Simulation summary

orthorhombic PbSi₂C₃ in #44 | GGA-PBE | lattice constant a: 3.273 Å | lattice constant b: 9.904 Å | lattice constant c: 4.704 Å
monoclinic ordered Sb₂Se₁.₅Te₁.₅ in #6, sheet, 2-layer-thick film | PBE+D3(BJ) | mean distance to the nearest neighbour: 2.771 Å | height between the outermost atoms: 24.23 Å | mean spacing of the layers: 12.39 Å